{"formula": "Ti substituting for Sc at the coincidence interface of Al3Sc(111) with two sheets of graphene", "case": "most stable site, one solute atom per 0.87 nm², matched at 3:16 surface cells, rotated by 30°, graphene strained by 1.8% and 1.8%", "xc": "r2SCAN+rVV10", "remark": "an idealized interface, with no sites tried inside the graphene", "shortest Ti-Al distance from the solute [Å]": 2.69, "Bader charge of the Ti solute [e]": 0.94, "Voronoi volume of the Ti solute [Å³]": 19.5}